First-principles data

Task: estimate the DFT-LDA result for a slab model of the (0001) surface of CoRh2 (about 13 Å thick ({111} on the underlying cubic axes)).
Answer: total magnetic moment per atom 0.54 Bohr magnetons per atom

Q: What does TM give for Ni4Co3Fe2 (C2/m, monoclinic)?
A: The total magnetic moment per atom is 1.46 Bohr magnetons per atom.

Q: What does GAM give for the (010) Ni2Pt3Co surface (Cmmm, orthorhombic) (5.7 Å film)?
A: The total magnetic moment per atom is 0.87 Bohr magnetons per atom.

Task: estimate the HSE result for the (100) CrCuSrAs2 surface (I-4m2, tetragonal) (4.0 Å film).
Answer: total magnetic moment per atom 0.60 Bohr magnetons per atom

Task: estimate the GGA-PBEsol result for NiPtFe4 (P2/m, monoclinic).
Answer: total magnetic moment per atom 1.85 Bohr magnetons per atom

Task: estimate the r²SCAN result for the (100) Pt3CoFe4 surface (I4/mmm, tetragonal) (7.5 Å film).
Answer: total magnetic moment per atom 1.98 Bohr magnetons per atom

Task: estimate the HSE result for the (010) surface of GdNbO4 (C2/c) (5.5 Å film).
Answer: total magnetic moment per atom 1.17 Bohr magnetons per atom

Q: What does HSEsol give for MnFePtNi3 (P4mm)?
A: The total magnetic moment per atom is 1.64 Bohr magnetons per atom.

Q: What does r²SCAN give for the (110) VNiO4 surface (C2/c, monoclinic) (4.5 Å film)?
A: The total magnetic moment per atom is 0.17 Bohr magnetons per atom.

Q: What does HSE give for the (001) surface of Cs2VF4 (I4/mmm) (14.6 Å film) (remark: not the ground state)?
A: The total magnetic moment per atom is 0.43 Bohr magnetons per atom.

Q: What does TM give for a slab model of the (100) surface of SnAgPd4 (about 8 Å thick (on the ordered crystal's own axes), with Ni for the outermost Pd)?
A: The total magnetic moment per atom is 0.09 Bohr magnetons per atom.

Q: What does GGA-PBEsol give for the (010) NiCo4 surface (Immm, orthorhombic) (5.2 Å film)?
A: The total magnetic moment per atom is 1.55 Bohr magnetons per atom.